DFT results

- HgHfTiAg (space group Cmm2): HSE volume per atom 19.3 Å3/atom
- ScZr9In2 (space group P4/mmm), Cd substituting for In, 1 in 8: GGA-PBEsol density of electronic states g(E) within roughly 0.4 eV on either side of the Fermi level 1.084 states/eV per atom
- tetragonal Ti2VCN2 (space group I4mm, no. 107), O atom occupying a C lattice site, 1 in 5: r²SCAN+rVV10 density of electronic states g(E) within roughly 0.4 eV on either side of the Fermi level 0.430 states/eV per atom, spin polarisation near the Fermi level 21.45 %, total spin moment ms of the cell 5.895 μB, highest spin magnetic moment among all atomic sites 1.346 μB
- cubic MnCu2Ga (space group Fm-3m, no. 225): r²SCAN magnetic moment per atom 0.96 Bohr magnetons per atom
- orthorhombic TaNiTe2 (space group Pmna, no. 53): r²SCAN+rVV10 volume per atom 22.7 Å3/atom
- trigonal MgAu2ZnAl (space group P3m1, no. 156), neutral Zn-on-Mg antisite, 30-atom cell: r²SCAN-L density of electronic states g(E) within roughly 0.4 eV on either side of the Fermi level 0.248 states/eV per atom
- tetragonal SrAuP(100) (space group I41md, no. 109), 8.5 Å film: GGA-PBEsol density of electronic states g(E) within roughly 0.2 eV on either side of the Fermi level 0.369 states/eV per atom
- MoPt3 (space group P4/mmm), neutral Pt vacancy (next to 12 Pt), 36-atom cell, Mo-rich: PET-MAD-S 1.6 (machine-learned potential) ΔEf 1.21 eV
- Mg2PbS3 (space group P-3m1), (11-20) surface, 7.6 Å film: r²SCAN E_vac − E_CBM 3.10 eV
- cubic ZrAuZn2(110) (space group Fm-3m, no. 225), 6.7 Å film: optB88-vdW density of electronic states g(E) within roughly 0.2 eV on either side of the Fermi level 0.645 states/eV per atom
- cubic V3Te (space group Pm-3n, no. 223): HSEsol density of electronic states g(E) within roughly 0.4 eV on either side of the Fermi level 0.453 states/eV per atom
- orthorhombic ScPtIn2(001) (space group Cmcm, no. 63), 11.4 Å film: r²SCAN workfunction 4.04 eV